DFT results

(111) face of TiN with a full O adlayer, one-third H-capped, occupying the positions of the missing next N layer, Cl atom (bonded to Al; accepting an H bond from O) of intact adsorbed AlMe2Cl, adsorbate coverage of 1.08 per nm²
functional: r2SCAN ΔSCF on r2SCAN+rVV10 geometries
remark: not checked against measurements; an idealized termination
initial-state part of the Cl 2p3/2 shift (relative to Cl bonded to Al in gaseous AlMe2Cl, after adding the adsorbate-free surface's work function): -1.19 eV

the gas-phase dissociation CrBr2⁺ → CrBr + Br⁺
functional: ωB97M-V//ωB97X-D3(BJ)
remark: not checked against measurements
0 K dissociation energy: 5.23 eV

m-HfO2, carbon atom occupying an oxygen lattice site (C_O), charge +3, spin 1/2, on the O site with 3 Hf at a mean 2.08 Å, about C1 symmetry, nucleus: Hf with 6 O at 2.06 to 2.19 Å and 1 C at 2.31 Å, 2.31 Å from the atom with the most spin
functional: DD-PBE0 on HSE06 geometries
Voronoi spin population of the atom: 0.091 electrons

α-cristobalite SiO2 cut along the (101) plane and hydroxylated to 4.9 Q³ Si–OH groups per nm², etch step (*O)3SiCl + HF(g) + H2O(g) → (*O)3SiF + HCl(g) + H2O(g) (HF replacing Cl, with H2O as the proton's relay), 1.63 nm² supercell
functional: transition-state theory on RPBE//r2SCAN+rVV10
remark: r2SCAN+rVV10 missed its lab check on barriers
base-10 logarithm of the first-order rate constant in s⁻¹ for reaction of the adsorbed reactant at 25 °C: -13.3
base-10 logarithm of the first-order rate constant in s⁻¹ for reaction of the adsorbed reactant at 250 °C: -2.8
base-10 logarithm of the first-order rate constant in s⁻¹ for reaction of the adsorbed reactant at 600 °C: 2.7